Br2 Cl2 Cs1 H2 Rb1 (C2) / r2SCAN50 / energy of mixing ΔE_mix (reference states: CsRbH2Cl4 and CsRbH2Br4, both in space group I422) -18.68 meV per atom